Relaxed structures from a DFT study of these cases:
- Cu on Ga's site with added H near the interface of amorphous SiO2 on amorphous InGaZnO4
- Cu on Ga's site near the interface of amorphous SiO2 on amorphous InGaZnO4

They can include metastable forms and reference structures, such as a clean host or a free molecule. Learned potentials proposed many of the starting structures, and made any amorphous part.

A periodic cell (CuGa19HIn20O150Si35Zn20, charge +1, net moment 2 μB), relaxed in HSE06:
246
Lattice="11 0 0 0 11 0 0 0 26.3236" pbc="T T T"
O 6.884 4.558 0.003
O 4.761 10.311 0.04
Si 9.331 10.086 0.102
O 7.639 9.971 0.194
O 9.778 0.551 0.447
O 6.73 1.903 0.426
O 1.567 7.489 0.525
Zn 8.862 2.154 0.567
O 4.66 3.763 0.577
Zn 0.446 5.805 0.584
Ga 6.285 0.161 0.713
O 2.164 2.498 0.719
O 2.134 10.437 0.814
In 5.403 5.807 0.915
O 9.539 6.047 0.994
O 6.649 7.469 1.124
O 10.017 9.042 1.167
In 8.623 7.608 1.853
Ga 0.933 8.726 1.901
Zn 3.015 3.869 1.955
In 1.897 1.002 2.182
O 9.093 3.217 2.169
O 1.071 4.736 2.199
O 6.043 10.803 2.481
O 4.326 5.421 2.682
Zn 4.599 9.401 2.686
O 2.721 8.468 2.843
Ga 10.718 3.606 2.868
O 0 7.485 3.098
O 0.739 10.256 3.124
O 6.022 2.85 3.213
O 3.501 10.944 3.347
O 0.486 2.02 3.361
O 3.15 2.537 3.424
Zn 7.877 2.485 3.42
O 8.185 8.574 3.632
Zn 3.673 7.005 3.749
Ga 5.558 4.52 3.791
Zn 7.424 10.322 3.821
O 7.021 5.621 3.908
Zn 0.826 5.904 3.891
In 5.025 1.22 3.993
O 8.558 0.86 4.236
O 5.147 8.247 4.245
Ga 2.236 9.851 4.152
O 10.374 4.518 4.508
In 10.628 0.612 4.652
Zn 6.864 7.428 4.787
In 9.973 8.162 4.768
O 2.429 6.145 4.971
Ga 2.518 2.183 5.129
In 8.435 4.962 5.337
O 6.204 10.945 5.267
O 1.71 0.542 5.402
O 4.775 4.582 5.464
O 7.308 3.207 5.655
O 2.622 9.022 5.71
O 10.49 9.847 5.734
O 8.598 6.969 5.8
O 4.208 1.849 5.878
Zn 5.095 9.379 5.926
O 0.225 7.027 6.128
O 1.836 3.546 6.227
O 10.073 1.831 6.331
Zn 10.835 3.624 6.341
Ga 3.14 4.928 6.27
In 7.896 1.234 6.358
Ga 1.948 7.512 6.516
Ga 5.685 3.556 6.742
O 6.218 7.99 6.9
In 1.968 10.466 7.249
O 9.419 4.812 7.29
O 3.206 6.412 7.417
Ga 10.06 6.613 7.519
Ga 4.477 0.97 7.593
O 6.08 1.873 7.606
Zn 9.982 9.829 7.599
O 4.269 10.142 7.55
O 8.1 10.503 7.551
O 6.476 4.961 7.781
O 3.926 3.871 7.871
Zn 5.237 6.647 7.947
Ga 7.518 8.777 7.922
O 2.731 1.218 8.184
O 1.651 8.581 8.19
O 9.228 8.091 8.263
Zn 10.309 1.627 8.357
Ga 2.357 2.971 8.439
O 8.437 2.269 8.45
O 0.287 10.94 8.459
Ga 7.964 4.1 8.619
O 0.539 3.207 8.721
O 0.477 6.095 8.742
Ga 6.776 1.557 9.382
In 2.334 6.97 9.434
O 4.406 7.611 9.518
O 5.034 0.701 9.681
Zn 4.792 4.045 9.746
Ga 10.849 4.649 9.668
O 6.868 8.976 9.679
In 4.733 9.617 9.678
O 9.042 4.846 9.945
O 6.604 3.375 9.966
Zn 0.925 9.633 10.006
O 3.106 2.997 10.232
H 6.675 7.455 10.429
O 3.606 5.527 10.592
O 2.851 10.115 10.724
O 7.63 0.768 10.799
O 6.494 6.593 10.885
In 8.331 9.818 10.898
O 10.314 10.355 10.884
In 3.175 1.104 10.993
O 1.437 7.977 11.12
O 0.62 4.934 11.327
Cu 8.123 5.754 11.356
O 9.796 2.471 11.479
Ga 4.743 6.729 11.478
Zn 2.444 4.247 11.554
O 9.162 7.179 11.735
In 7.775 2.62 11.847
Ga 10.628 0.876 11.917
O 1.323 1.569 12.019
O 4.708 8.506 12.11
O 5.771 2.488 12.412
In 0.245 6.85 12.421
Zn 10.659 3.791 12.629
O 7.6 4.589 12.622
In 2.71 8.95 12.775
O 7.603 9.458 12.798
O 3.658 1.083 13.057
O 4.588 5.681 13.138
O 2.24 6.84 13.42
O 9.94 0.003 13.458
O 2.492 4.141 13.488
Zn 8.559 7.894 13.533
Si 5.152 1.496 13.569
Ga 5.774 9.173 13.56
O 5.979 0.099 13.693
O 10.315 5.434 13.677
O 10.461 8.357 13.729
O 1.387 10.151 13.797
Zn 7.943 0.15 13.877
In 1.96 1.999 14.032
O 8.263 2.07 14.034
In 5.961 4.171 13.971
Si 3.136 5.589 13.955
O 10.904 2.628 14.159
Si 10.861 9.849 14.196
O 6.714 7.769 14.426
O 4.108 9.207 14.555
O 5.107 2.485 14.816
Si 9.515 2.516 14.995
Si 9.813 5.418 15.213
O 8.703 6.61 15.396
O 6.397 5.302 15.539
O 3.441 5.614 15.532
O 9.143 3.993 15.553
Si 7.062 6.721 15.636
O 10.382 9.987 15.75
O 2.148 1.965 15.995
Si 4.094 9.67 16.125
O 9.768 1.516 16.231
O 0.08 5.672 16.16
O 5.408 10.589 16.306
O 7.919 10.776 16.462
O 2.778 10.477 16.559
Si 9.529 10.988 16.688
O 4.411 3.718 17.101
Si 3.622 5.103 17.067
O 6.718 7.377 17.064
O 4.29 8.43 17.12
Si 2.497 0.965 17.18
Si 6.537 0.179 17.271
O 6.33 1.773 17.433
O 2.124 4.963 17.679
Si 0.604 5.511 17.668
Si 5.329 7.474 17.899
O 3.807 1.395 18.047
Si 4.977 2.506 17.98
O 4.514 6.091 17.99
O 1.28 0.898 18.236
O 9.93 10.749 18.218
O 0.568 6.999 18.306
O 10.613 4.539 18.501
O 6.514 10.51 18.739
Si 10.936 0.699 19.075
O 10.101 2.065 19.292
O 5.801 8.057 19.34
O 5.364 3.074 19.45
O 2.61 8.1 19.613
Si 1.164 7.383 19.742
Si 10.358 3.573 19.77
Si 5.905 9.585 19.91
O 4.373 9.938 20.314
O 0.288 0.035 20.491
O 3.135 4.007 20.461
O 0.186 8.402 20.521
O 1.354 6.027 20.586
O 0.667 3.517 20.701
Si 4.713 3.839 20.696
O 9.12 4.105 20.69
O 5.282 5.346 20.889
Si 3.352 8.82 20.864
Si 1.786 4.575 21.11
O 6.748 9.773 21.262
Si 0.637 9.726 21.351
O 4.066 7.654 21.747
O 2.212 9.59 21.71
O 4.967 2.999 22.049
Si 5.027 6.401 22.083
Si 8.83 3.969 22.273
O 6.486 6.96 22.444
O 7.547 3.042 22.54
O 1.929 4.717 22.705
O 10.863 9.805 22.745
O 8.914 8.042 22.85
Si 6.785 10.368 22.782
O 6.104 0.83 22.882
Si 6.125 2.426 23.007
O 10.164 3.429 23.002
O 8.554 5.415 23.007
O 8.366 10.609 23.088
Si 7.871 6.881 23.22
O 4.378 5.567 23.342
Si 9.456 9.474 23.412
Si 2.932 5.058 23.904
O 6.127 9.377 23.85
O 5.796 2.876 24.533
Si 10.573 3.453 24.569
O 2.374 6.338 24.743
O 0.737 2.366 24.824
O 2.978 3.695 24.796
O 7.602 6.917 24.83
O 9.698 9.425 24.999
O 2.982 0.92 25.116
O 2.839 9.084 25.077
O 10.895 4.938 25.176
O 9.138 3.186 25.317
Si 2.247 2.367 25.422
In 8.71 5.27 25.637
In 6.205 8.447 25.623
Si 2.762 7.577 25.71
Si 3.162 10.478 25.884
Si 5.962 3.218 26.099
O 4.316 7.287 26.189

A periodic cell (CuGa19HIn20O150Si35Zn20, charge +1, net moment 2 μB), relaxed in HSE06:
246
Lattice="11 0 0 0 11 0 0 0 26.3236" pbc="T T T"
O 6.881 4.561 0.001
O 4.752 10.32 0.037
Si 9.322 10.086 0.085
O 7.631 9.975 0.178
O 9.771 0.555 0.407
O 6.725 1.908 0.413
Zn 8.858 2.157 0.548
O 1.567 7.495 0.515
O 4.653 3.769 0.564
Zn 0.444 5.816 0.574
Ga 6.28 0.166 0.705
O 2.164 2.503 0.714
O 2.123 10.441 0.806
In 5.404 5.812 0.91
O 9.539 6.056 0.991
O 6.656 7.47 1.115
O 10.011 9.054 1.159
In 8.628 7.616 1.86
Ga 0.939 8.741 1.89
Zn 3.017 3.877 1.952
O 9.093 3.219 2.15
In 1.901 1.01 2.179
O 1.073 4.744 2.185
O 6.05 10.812 2.474
O 4.332 5.426 2.676
Zn 4.607 9.413 2.684
Ga 10.719 3.614 2.849
O 2.723 8.48 2.834
O -0.001 7.498 3.084
O 0.746 10.27 3.119
O 6.027 2.859 3.207
O 0.483 2.027 3.343
O 3.504 10.958 3.336
Zn 7.88 2.477 3.399
O 3.156 2.554 3.432
O 8.188 8.578 3.642
Zn 3.68 7.015 3.737
Ga 5.564 4.529 3.791
Zn 7.417 10.324 3.829
O 7.026 5.633 3.91
Zn 0.83 5.917 3.877
In 5.026 1.232 3.994
Ga 2.242 9.86 4.144
O 8.565 0.861 4.231
O 5.152 8.253 4.231
O 10.376 4.529 4.486
In 10.641 0.623 4.648
Zn 6.862 7.433 4.806
In 9.982 8.175 4.763
O 2.434 6.159 4.955
Ga 2.54 2.211 5.144
In 8.437 4.959 5.326
O 6.183 10.947 5.256
O 1.734 0.569 5.402
O 4.782 4.597 5.462
O 7.303 3.208 5.65
O 2.648 9.037 5.701
O 10.563 9.847 5.722
O 8.619 6.967 5.806
O 4.234 1.887 5.899
Zn 5.073 9.379 5.922
O 0.233 7.03 6.113
O 1.853 3.571 6.238
In 7.907 1.253 6.347
O 10.093 1.855 6.316
Zn 10.854 3.647 6.313
Ga 3.154 4.961 6.27
Ga 1.952 7.53 6.499
Ga 5.67 3.542 6.738
O 6.219 7.986 6.882
In 1.984 10.486 7.243
O 9.43 4.803 7.269
O 3.208 6.44 7.409
O 8.149 10.498 7.446
Ga 10.04 6.624 7.49
Ga 4.489 0.984 7.621
O 6.103 1.866 7.621
Zn 10.011 9.828 7.58
O 4.262 10.16 7.552
O 6.484 4.932 7.787
O 3.948 3.902 7.886
Ga 7.519 8.807 7.888
Zn 5.294 6.654 8.006
O 2.738 1.245 8.208
O 1.637 8.601 8.171
Zn 10.339 1.646 8.333
O 9.223 8.106 8.253
O 8.46 2.255 8.457
Ga 2.382 3.01 8.455
O 0.302 10.957 8.451
Ga 7.975 4.08 8.602
O 0.455 6.118 8.729
O 0.56 3.223 8.751
Ga 6.792 1.53 9.399
In 2.309 6.987 9.408
O 4.389 7.625 9.518
O 6.849 9.125 9.589
O 5.029 0.718 9.689
Ga 10.832 4.675 9.653
In 4.758 9.623 9.676
Zn 4.84 4.119 9.767
O 9.028 4.881 9.914
O 6.634 3.338 9.999
Zn 0.909 9.639 9.987
O 3.137 3.023 10.247
O 3.499 5.564 10.57
O 6.286 6.138 10.67
O 2.848 10.104 10.722
O 7.635 0.761 10.844
In 3.136 1.105 10.936
In 8.317 9.761 10.872
O 10.291 10.353 10.861
Cu 7.955 5.928 11.113
O 1.396 7.986 11.11
O 0.578 4.96 11.332
Ga 4.726 6.734 11.393
O 9.779 2.498 11.492
Zn 2.421 4.266 11.54
O 9.082 7.249 11.673
In 7.764 2.656 11.828
Ga 10.589 0.875 11.881
O 1.287 1.574 12.002
O 4.714 8.473 12.102
In 0.152 6.865 12.368
O 5.795 2.584 12.5
Zn 10.744 3.761 12.627
O 7.621 4.728 12.657
In 2.685 8.925 12.738
O 7.561 9.475 12.784
O 3.648 1.11 12.992
O 4.507 5.677 13.126
H 8.42 4.935 13.181
O 9.924 0.009 13.44
O 2.145 6.843 13.433
O 2.408 4.147 13.479
Zn 8.521 7.915 13.493
Ga 5.761 9.175 13.544
Si 5.12 1.508 13.566
O 10.119 5.424 13.645
O 5.957 0.124 13.674
O 10.416 8.351 13.715
Zn 7.926 0.187 13.791
O 1.366 10.133 13.774
Si 3.056 5.598 13.943
In 1.951 1.971 14.013
O 8.261 2.103 14.016
In 5.791 4.179 14.022
O 10.903 2.649 14.181
Si 10.837 9.845 14.175
O 6.721 7.755 14.411
O 4.099 9.212 14.529
O 4.978 2.458 14.839
Si 9.506 2.518 14.999
Si 9.784 5.419 15.244
O 6.422 5.292 15.517
O 3.414 5.595 15.516
O 8.7 6.616 15.483
O 9.123 3.988 15.581
Si 7.056 6.727 15.642
O 10.364 9.981 15.73
O 2.111 1.974 15.98
O 0.106 5.647 16.114
Si 4.076 9.675 16.1
O 9.746 1.504 16.221
O 5.399 10.577 16.294
O 2.763 10.494 16.52
O 7.904 10.76 16.476
Si 9.512 10.973 16.677
O 4.419 3.732 17.09
Si 3.598 5.098 17.058
O 6.666 7.383 17.053
O 4.242 8.434 17.099
Si 2.479 0.974 17.158
Si 6.522 0.175 17.265
O 6.316 1.772 17.411
Si 0.594 5.497 17.644
O 2.106 4.933 17.672
Si 5.28 7.486 17.889
O 3.791 1.404 18.02
Si 4.968 2.507 17.965
O 4.471 6.101 17.979
O 1.275 0.894 18.225
O 9.93 10.737 18.203
O 0.562 6.988 18.272
O 10.588 4.536 18.471
O 6.48 10.524 18.74
Si 10.928 0.693 19.06
O 10.093 2.06 19.27
O 5.758 8.07 19.326
O 5.35 3.067 19.438
O 2.592 8.102 19.591
Si 10.345 3.57 19.747
Si 1.148 7.381 19.714
Si 5.873 9.595 19.907
O 4.342 9.945 20.314
O 0.277 0.032 20.478
O 3.126 4.008 20.455
O 0.163 8.4 20.486
O 1.339 6.027 20.559
O 0.657 3.521 20.672
Si 4.705 3.836 20.685
O 9.11 4.097 20.671
O 5.277 5.343 20.87
Si 3.328 8.814 20.852
Si 1.773 4.578 21.095
Si 0.613 9.716 21.332
O 6.721 9.774 21.256
O 4.047 7.644 21.725
O 2.184 9.57 21.701
O 4.964 2.997 22.038
Si 5.013 6.396 22.065
Si 8.821 3.964 22.256
O 6.467 6.962 22.43
O 7.544 3.028 22.524
O 1.909 4.727 22.69
O 10.838 9.795 22.724
O 8.894 8.036 22.831
Si 6.764 10.366 22.778
O 6.087 0.829 22.884
Si 6.119 2.425 22.999
O 10.16 3.435 22.987
O 8.536 5.41 22.978
O 8.346 10.602 23.08
Si 7.855 6.874 23.203
O 4.363 5.561 23.32
Si 9.436 9.464 23.399
O 6.107 9.371 23.843
Si 2.917 5.061 23.889
O 5.794 2.889 24.522
Si 10.565 3.464 24.556
O 2.37 6.343 24.731
O 0.727 2.376 24.821
O 2.966 3.697 24.781
O 7.59 6.909 24.814
O 9.684 9.41 24.985
O 2.97 0.924 25.108
O 2.837 9.089 25.069
O 10.886 4.949 25.163
O 9.128 3.198 25.301
Si 2.238 2.372 25.416
In 8.704 5.279 25.639
In 6.204 8.447 25.618
Si 2.762 7.581 25.7
Si 3.155 10.482 25.879
Si 5.957 3.224 26.09
O 4.315 7.289 26.179

A periodic cell (CuGa19HIn20O150Si35Zn20, net moment 1 μB), relaxed in HSE06:
246
Lattice="11 0 0 0 11 0 0 0 26.3236" pbc="T T T"
O 6.882 4.561 0.002
O 4.77 10.321 0.015
Si 9.326 10.083 0.095
O 7.636 9.97 0.18
O 9.764 0.554 0.416
O 6.723 1.906 0.407
O 1.563 7.494 0.525
Zn 8.854 2.158 0.592
O 4.652 3.772 0.559
Zn 0.449 5.802 0.595
Ga 6.286 0.165 0.709
O 2.172 2.506 0.712
O 2.148 10.458 0.807
In 5.404 5.806 0.932
O 9.543 6.051 0.995
O 6.661 7.459 1.124
O 10.013 9.045 1.163
In 8.635 7.605 1.874
Ga 0.932 8.715 1.921
Zn 3.006 3.874 1.973
In 1.905 1.009 2.186
O 9.069 3.23 2.179
O 1.066 4.737 2.2
O 6.051 10.796 2.469
O 4.325 5.411 2.689
Zn 4.612 9.397 2.705
O 2.717 8.464 2.842
Ga 10.704 3.612 2.871
O 10.986 7.479 3.102
O 0.746 10.253 3.116
O 6.008 2.849 3.197
O 0.453 2.006 3.315
O 3.512 10.94 3.337
O 3.132 2.529 3.427
Zn 7.871 2.518 3.476
O 8.191 8.585 3.632
Ga 5.565 4.515 3.806
Zn 3.666 7.001 3.757
Zn 7.431 10.329 3.827
O 7.027 5.616 3.912
Zn 0.814 5.9 3.922
In 5.033 1.214 4
O 8.562 0.866 4.245
O 5.147 8.231 4.236
Ga 2.24 9.86 4.153
O 10.371 4.524 4.504
In 10.637 0.624 4.654
Zn 6.863 7.427 4.794
In 9.973 8.17 4.786
O 2.433 6.137 4.973
Ga 2.544 2.186 5.155
O 6.192 10.922 5.249
O 1.728 0.542 5.384
In 8.437 4.976 5.376
O 4.786 4.573 5.478
O 7.321 3.202 5.613
O 2.637 9.017 5.701
O 10.521 9.855 5.729
O 8.588 6.987 5.79
O 4.234 1.853 5.883
Zn 5.093 9.369 5.929
O 0.234 7.029 6.131
O 1.843 3.556 6.211
O 10.101 1.844 6.327
Ga 3.151 4.923 6.287
In 7.931 1.253 6.37
Zn 10.852 3.644 6.364
Ga 1.961 7.514 6.524
Ga 5.699 3.539 6.757
O 6.222 7.977 6.888
In 1.995 10.467 7.246
O 9.458 4.829 7.284
O 3.22 6.412 7.415
O 4.272 10.134 7.548
O 8.114 10.493 7.504
Ga 4.507 0.961 7.625
O 6.121 1.852 7.586
Ga 10.097 6.614 7.553
Zn 10 9.846 7.601
O 6.506 4.945 7.77
O 3.936 3.864 7.891
Ga 7.53 8.773 7.904
Zn 5.268 6.63 7.968
O 2.747 1.229 8.153
O 9.252 8.107 8.243
O 1.669 8.581 8.185
Zn 10.336 1.64 8.372
O 8.467 2.27 8.441
O 0.314 10.955 8.441
Ga 2.375 2.964 8.488
O 0.559 3.221 8.74
Ga 7.951 4.101 8.709
O 0.502 6.093 8.759
Ga 6.842 1.473 9.375
In 2.356 6.965 9.438
O 4.415 7.604 9.515
O 5.064 0.688 9.643
O 6.886 8.957 9.648
Ga 10.813 4.657 9.681
In 4.778 9.604 9.693
Zn 4.807 4.011 9.793
O 6.601 3.301 9.94
O 9.032 4.864 9.975
Zn 0.986 9.663 10.012
O 3.117 2.98 10.267
H 6.685 7.356 10.368
O 3.608 5.513 10.594
O 2.904 10.133 10.738
O 7.712 0.654 10.768
O 6.503 6.508 10.832
In 8.447 9.602 10.913
O 10.382 10.349 10.877
In 3.242 1.109 11.078
O 1.476 7.994 11.114
O 0.589 4.962 11.345
O 9.775 2.455 11.481
Ga 4.781 6.708 11.463
Zn 2.406 4.261 11.553
Cu 8.178 5.872 11.602
O 9.178 7.474 11.622
In 7.725 2.572 11.812
Ga 10.632 0.875 11.896
O 1.331 1.577 12.024
O 4.725 8.487 12.118
O 5.688 2.298 12.279
In 0.178 6.928 12.359
Zn 10.561 3.826 12.609
O 7.539 4.465 12.624
In 2.725 8.921 12.788
O 7.579 9.484 12.804
O 4.587 5.687 13.139
O 3.614 1.033 13.16
O 2.214 6.832 13.409
O 2.489 4.144 13.488
Zn 8.577 7.952 13.529
O 9.969 10.995 13.452
Si 5.141 1.465 13.561
O 10.179 5.506 13.622
Ga 5.779 9.167 13.57
O 5.953 0.072 13.775
Zn 7.94 0.154 13.786
O 10.473 8.344 13.816
O 1.407 10.124 13.811
Si 3.129 5.596 13.94
In 1.921 2.036 14.031
O 8.247 2.035 14.04
In 6.009 4.198 13.969
O 10.874 2.683 14.159
Si 10.88 9.854 14.216
O 6.744 7.764 14.422
O 4.112 9.165 14.58
O 5.164 2.52 14.76
Si 9.483 2.522 14.986
Si 9.771 5.431 15.193
O 9.092 4.005 15.525
O 3.426 5.63 15.524
O 8.697 6.622 15.49
O 6.363 5.334 15.572
Si 7.055 6.74 15.659
O 10.403 10.03 15.77
O 2.129 1.988 16
O 0.082 5.622 16.108
Si 4.075 9.662 16.134
O 9.75 1.545 16.243
O 5.394 10.565 16.35
O 2.764 10.494 16.548
O 7.918 10.769 16.507
Si 9.522 0.012 16.694
Si 3.619 5.105 17.046
O 4.408 3.718 17.078
O 6.677 7.43 17.066
Si 2.485 0.98 17.17
O 4.227 8.433 17.155
Si 6.532 0.173 17.287
O 6.319 1.77 17.431
Si 0.599 5.497 17.623
O 2.12 4.953 17.663
Si 5.292 7.485 17.903
O 3.795 1.405 18.041
Si 4.968 2.511 17.965
O 4.503 6.085 17.989
O 1.281 0.912 18.244
O 9.928 10.766 18.227
O 0.566 6.99 18.26
O 10.608 4.543 18.485
O 6.5 10.528 18.77
Si 10.935 0.711 19.076
O 10.099 2.075 19.301
O 5.351 3.085 19.435
O 5.767 8.062 19.35
O 2.598 8.1 19.592
Si 1.148 7.386 19.699
Si 10.358 3.587 19.761
Si 5.883 9.589 19.92
O 4.351 9.941 20.329
O 0.288 0.046 20.495
O 3.133 4.034 20.466
O 0.166 8.414 20.468
O 1.331 6.042 20.564
O 0.666 3.534 20.694
Si 4.711 3.844 20.687
O 9.123 4.119 20.686
O 5.296 5.344 20.887
Si 3.334 8.809 20.853
Si 1.777 4.599 21.101
Si 0.618 9.718 21.329
O 6.727 9.765 21.274
O 4.048 7.639 21.732
O 2.187 9.563 21.703
O 4.966 2.991 22.033
Si 5.02 6.398 22.076
Si 8.825 3.968 22.267
O 6.472 6.966 22.446
O 7.546 3.031 22.521
O 1.913 4.753 22.696
O 10.845 9.785 22.723
O 8.901 8.034 22.843
Si 6.773 10.364 22.791
O 6.097 0.829 22.891
Si 6.122 2.427 23
O 10.155 3.43 23.005
O 8.536 5.41 22.999
O 8.356 10.602 23.088
Si 7.858 6.876 23.221
O 4.371 5.563 23.332
Si 9.445 9.464 23.407
Si 2.922 5.068 23.899
O 6.12 9.369 23.857
O 5.797 2.896 24.519
Si 10.566 3.454 24.574
O 2.378 6.347 24.745
O 0.733 2.369 24.822
O 2.968 3.697 24.776
O 7.597 6.913 24.83
O 9.697 9.416 24.991
O 2.983 0.928 25.099
O 2.841 9.088 25.078
O 10.893 4.941 25.174
O 9.136 3.187 25.328
Si 2.246 2.372 25.418
In 8.708 5.272 25.649
In 6.203 8.447 25.637
Si 2.763 7.584 25.718
Si 3.168 10.489 25.877
Si 5.957 3.224 26.091
O 4.314 7.291 26.201

A periodic cell (CuGa19HIn20O150Si35Zn20, net moment 1 μB), relaxed in HSE06:
246
Lattice="11 0 0 0 11 0 0 0 26.3236" pbc="T T T"
Si 9.277 10.058 0.069
O 4.693 10.304 0.084
O 7.587 9.96 0.156
O 9.727 0.538 0.308
O 6.68 1.883 0.346
O 4.616 3.772 0.513
O 1.573 7.472 0.521
Zn 8.82 2.134 0.578
Zn 0.469 5.779 0.559
Ga 6.247 0.155 0.687
O 2.132 2.477 0.677
O 2.042 10.408 0.783
In 5.427 5.787 0.913
O 9.57 6.012 0.995
O 6.735 7.402 1.104
O 9.986 9.064 1.158
Zn 3.013 3.877 1.919
In 8.708 7.564 1.927
Ga 0.947 8.756 1.89
In 1.89 1.011 2.159
O 9.105 3.142 2.174
O 1.103 4.743 2.16
O 6.081 10.804 2.455
O 4.39 5.402 2.674
Zn 4.619 9.413 2.654
Ga 10.716 3.636 2.849
O 2.69 8.486 2.837
O 6.071 2.872 3.113
O 10.943 7.531 3.061
O 0.752 10.283 3.137
O 3.182 2.533 3.346
O 3.513 10.959 3.252
O 0.521 2.054 3.364
Zn 7.947 2.508 3.562
Zn 3.694 7.002 3.666
O 8.185 8.553 3.677
Ga 5.65 4.518 3.784
In 5.06 1.247 3.884
Zn 0.804 5.963 3.89
Zn 7.392 10.303 3.881
O 7.112 5.597 4.022
O 5.179 8.207 4.126
Ga 2.277 9.899 4.153
O 8.586 0.766 4.298
O 10.349 4.626 4.406
In 10.669 0.603 4.639
Zn 6.864 7.393 4.787
In 9.979 8.24 4.788
O 2.475 6.182 4.911
Ga 2.569 2.223 5.066
O 6.054 10.891 5.216
O 1.819 0.556 5.391
O 7.426 3.058 5.465
O 4.885 4.608 5.468
In 8.341 4.934 5.673
O 2.833 9.068 5.683
O 4.288 1.931 5.771
Zn 5.001 9.348 5.841
O 10.663 9.856 5.788
O 8.66 6.996 5.902
O 0.284 7.071 6.018
O 1.961 3.616 6.125
Zn 10.999 3.787 6.081
O 10.22 1.974 6.18
Ga 3.238 4.994 6.221
Ga 1.981 7.586 6.441
In 7.994 1.238 6.455
Ga 5.76 3.493 6.713
O 6.172 7.952 6.811
O 9.799 4.819 7.272
O 8.21 10.383 7.309
In 2.115 10.538 7.282
Ga 4.655 0.984 7.374
O 3.165 6.458 7.384
Ga 10.049 6.711 7.398
O 6.982 4.656 7.534
O 6.203 1.874 7.562
O 4.374 10.19 7.647
Zn 10.088 9.832 7.699
Ga 7.51 8.766 7.824
O 4.1 4.009 7.897
Zn 10.745 1.818 8.039
Zn 4.948 7.068 7.966
O 1.595 8.655 8.034
O 2.966 1.328 8.136
O 9.199 8.105 8.299
O 0.435 0.066 8.428
O 8.806 2.06 8.481
Ga 2.613 3.065 8.533
O 0.35 6.293 8.738
O 0.801 3.31 8.761
Ga 7.88 3.657 8.812
Ga 10.739 4.717 9.358
In 2.046 7.18 9.467
O 4.108 7.802 9.536
O 6.735 8.923 9.521
Zn 4.897 4.217 9.813
In 4.75 9.707 9.815
O 8.983 4.627 9.934
Zn 9.048 0.926 10.039
O 6.533 3.187 9.98
Zn 0.76 9.881 10.13
O 4.867 0.686 10.21
O 3.228 3.145 10.348
O 5.784 5.841 10.448
O 9.897 10.212 10.377
Ga 6.3 1.627 10.831
O 2.962 5.844 10.794
O 2.603 10.238 10.826
In 8.297 9.079 10.883
O 7.548 0.365 11.146
In 3.053 1.205 11.137
O 0.261 4.941 11.231
Cu 7.446 5.98 11.208
Ga 4.459 6.813 11.236
O 1.159 8.163 11.17
O 9.672 2.196 11.413
Zn 2.067 4.246 11.519
O 8.907 7.118 11.641
In 9.443 4.115 12.026
O 4.605 8.546 12.03
O 1.379 1.954 12.161
In 0.102 6.833 12.341
O 5.695 2.29 12.45
Ga 10.718 1.346 12.59
O 7.611 4.749 12.678
In 2.564 9.009 12.742
O 7.466 9.193 12.824
Zn 7.834 0.251 13.125
O 3.511 1.011 13.247
O 4.472 5.981 13.177
O 9.828 10.891 13.273
O 2.471 4.298 13.491
O 2.043 6.948 13.485
Zn 8.42 7.666 13.544
Ga 5.686 9.091 13.527
Si 5.047 1.34 13.639
O 5.913 10.976 13.642
O 10.222 5.383 13.651
H 5.175 6.438 13.706
O 10.297 8.275 13.707
O 1.21 10.139 13.787
Si 3.009 5.752 13.988
O 10.762 2.466 14.126
In 6.603 3.598 14.09
Si 10.693 9.773 14.141
O 8.144 2.047 14.161
In 2.076 2.335 14.163
O 6.333 7.451 14.347
O 4.019 9.19 14.537
O 5.128 2.343 14.866
Si 9.431 2.437 15.074
Si 9.718 5.395 15.177
O 8.519 6.526 15.319
O 6.301 5.048 15.465
O 9.103 3.952 15.573
O 3.349 5.747 15.561
Si 6.862 6.511 15.577
O 10.199 9.96 15.679
O 1.998 2.076 16.107
Si 4.021 9.691 16.091
O 10.944 5.711 16.151
O 9.701 1.474 16.323
O 5.342 10.593 16.307
O 2.719 10.549 16.491
O 7.84 10.721 16.658
Si 9.435 10.924 16.719
O 6.55 7.213 16.991
O 4.296 3.752 17.061
Si 3.508 5.14 17.062
O 4.19 8.455 17.106
Si 2.44 0.997 17.193
Si 6.439 0.205 17.305
O 6.271 1.816 17.395
O 2.002 4.964 17.64
Si 0.482 5.506 17.654
Si 4.916 2.551 17.929
Si 5.211 7.472 17.873
O 3.773 1.416 18.021
O 4.361 6.115 18.034
O 9.976 10.647 18.206
O 1.287 0.861 18.303
O 0.433 6.98 18.318
O 10.525 4.486 18.466
O 6.322 10.618 18.805
Si 10.913 0.638 19.081
O 10.062 1.999 19.267
O 5.75 8.091 19.273
O 5.309 3.126 19.391
O 2.493 8.064 19.619
Si 10.311 3.51 19.739
Si 1.043 7.356 19.752
Si 5.785 9.596 19.917
O 4.248 9.892 20.331
O 3.089 4.044 20.45
O 0.241 0.004 20.517
O 0.076 8.377 20.54
O 1.229 5.993 20.579
O 0.632 3.474 20.658
Si 4.669 3.844 20.666
O 9.071 4.03 20.652
O 5.271 5.333 20.873
Si 3.248 8.761 20.877
Si 1.718 4.557 21.1
O 6.63 9.739 21.274
Si 0.553 9.688 21.377
O 3.989 7.592 21.724
O 2.119 9.509 21.751
O 4.926 2.958 21.987
Si 4.978 6.367 22.077
Si 8.777 3.916 22.237
O 7.502 2.977 22.498
O 6.416 6.957 22.454
O 1.863 4.713 22.692
O 8.851 8.005 22.793
O 10.781 9.791 22.765
Si 6.696 10.332 22.796
O 6.023 0.799 22.89
O 8.489 5.377 22.907
Si 6.068 2.398 22.976
O 10.112 3.396 22.978
O 8.282 10.562 23.08
Si 7.828 6.832 23.182
O 4.331 5.508 23.31
Si 9.37 9.424 23.403
Si 2.887 5.015 23.89
O 6.05 9.348 23.876
O 5.742 2.898 24.48
Si 10.529 3.428 24.547
O 2.936 3.632 24.738
O 0.69 2.333 24.785
O 2.379 6.293 24.759
O 7.598 6.859 24.794
O 9.599 9.321 24.985
O 2.927 0.871 25.087
O 10.874 4.916 25.137
O 2.829 9.046 25.067
O 9.103 3.176 25.31
Si 2.197 2.321 25.388
In 6.242 8.4 25.637
In 8.701 5.252 25.667
Si 2.771 7.546 25.716
Si 3.112 10.443 25.884
Si 5.919 3.209 26.055
O 4.33 7.271 26.192
O 6.865 4.528 26.298
